Calculated properties

Calculations on As1 Ga1 Ge1 S1 [P3m1] with r2SCAN+SOC (remark: The undoped crystal's own electrons and holes change the coefficient by 10 μV/K or more up to 10¹⁸ per cm³ at 900 K, and the second set's often at heavier doping and lower temperature too. Those values hang on the gap, and on giving electrons and holes the same relaxation time. r2SCAN usually makes a gap too narrow. HSE06 gives these bands a gap of 1.50 eV) yield a undoped Seebeck coefficient (a, 600 K) of -779 μV/K, a undoped Seebeck coefficient (a, 900 K) of -542 μV/K, a undoped Seebeck coefficient (c, 600 K) of 408 μV/K and a undoped Seebeck coefficient (c, 900 K) of 292 μV/K.
Calculations on As1 Hg1 In1 Se1 [R3m] with r2SCAN+SOC (remark: The undoped crystal's own electrons and holes change the coefficient by 10 μV/K or more up to 10¹⁹ per cm³ at 300 K, up to 10¹⁹ at 600 K and up to 10²⁰ at 900 K, and the second set's often at heavier doping and lower temperature too. Those values, of which some even have their sign reversed, hang on the gap, and on giving electrons and holes the same relaxation time. r2SCAN can close a real gap) yield a undoped Seebeck coefficient (a, 300 K) of -59 μV/K, a undoped Seebeck coefficient (a, 600 K) of -48 μV/K, a undoped Seebeck coefficient (a, 900 K) of -38 μV/K, a undoped Seebeck coefficient (c, 300 K) of -104 μV/K, a undoped Seebeck coefficient (c, 600 K) of -94 μV/K and a undoped Seebeck coefficient (c, 900 K) of -84 μV/K.
Calculations on Ge1 Se3 Te1 Zr1 [Cmc21] with HSE06+SOC yield a undoped Seebeck coefficient (a, 600 K) of -388 μV/K, a undoped Seebeck coefficient (a, 900 K) of -258 μV/K, a undoped Seebeck coefficient (b, 600 K) of 233 μV/K, a undoped Seebeck coefficient (b, 900 K) of 206 μV/K, a undoped Seebeck coefficient (c, 600 K) of 250 μV/K and a undoped Seebeck coefficient (c, 900 K) of 200 μV/K.
Calculations on MgGaAlTe3Se [P1] with r2SCAN+SOC yield a undoped Seebeck coefficient (900 K) of -447 μV/K.